Simulation summary

ScNaRb₂Br₆ (space group Fm3̄m) was studied in r2SCAN+rVV10 (remark: has imaginary modes; without LO-TO splitting), where its highest optical phonon frequency at Γ equals 254 1/cm.
Within HSE06 + spin-orbit coupling, positive charge carriers (holes) in Ba₂LiB₅O₁₀ (space group P2₁/m) is found to have a thermoelectric power (TEP) at 900 K with doping of 1e+18 per cubic centimetre of 800 μV K⁻¹, a thermoelectric power (TEP) at 900 K with doping of 1e+19 per cubic centimetre of 601 μV K⁻¹, a thermoelectric power (TEP) at 900 K with doping of 1e+20 per cubic centimetre of 403 μV K⁻¹ and a thermoelectric power (TEP) at 900 K with doping of 1e+21 per cubic centimetre of 206 μV K⁻¹.
Within DFT (r2SCAN), Na₂Zn(SeO₄)₂·2H₂O (space group P1̄) is found to have a distance between the nearest hydrogen and oxygen atoms of 0.98 angstrom, a distance between the nearest selenium and oxygen atoms of 1.63 angstrom, a distance between the nearest zinc and oxygen atoms of 2.02 angstrom and a distance between the nearest sodium and oxygen atoms of 2.36 angstrom.
Within hybrid DFT (HSE06), Zn₅TeSe₄ (space group I4̄m2) is found to have a high-frequency dielectric constant ε∞ of 6.34, a refractive index of 2.52, a double refraction of 0.007, an electronic zero-frequency reflectivity R(0) of 0.186 and an electronic polarizability of 36.5 Å³ per formula unit.